First-principles data

TiO2 (anatase, 8 f.u.) with O partially replaced by 1 N and 1 F, lowest arrangement found, stress-free, space group Cmm2, the ideal anatase cell's axes a ≤ b | PBEsol on r2SCAN+rVV10 geometries (remark: not checked against measurements) | mean Born effective charge of N along a: -0.97 e | mean Born effective charge of N along b: -6.29 e | mean Born effective charge of N along c: -3.65 e | mean Born effective charge of F along a: -0.75 e | mean Born effective charge of F along b: -3.17 e | mean Born effective charge of F along c: -1.42 e
perovskite cell of 8 SrHfO3 units with co-substitution of 1 Sr by La and 1 O by N, most stable configuration found, stress-free, Pm symmetry, pseudocubic setting (a ≤ b ≤ c) | PBEsol on r2SCAN+rVV10 geometries (remark: not checked against measurements) | mean Born effective charge of N along a: -2.50 e | mean Born effective charge of N along b: -2.85 e | mean Born effective charge of N along c: -5.00 e